Calculated properties

When rhombohedral CdZnSSe (R3m) is calculated with GGA-PBE, the V/N is 25 A^3/atom.